Simulation summary

formula; system; method; remark; mean H-C ICOHP (added H bonded to 1 C) [eV]; mean H-C bond order ICOBI (added H bonded to 1 C)
4H-SiC(000-1) with one H per top C atom, after an uptake of 6.1 HCl nm⁻²; 0.98 nm² cell; r2SCAN+rVV10; "a rebuilt layer, which a real surface needn't reach; from a provisional projection; on the hexagonally stacked one of this polytype's two terraces"; -8.97; 0.91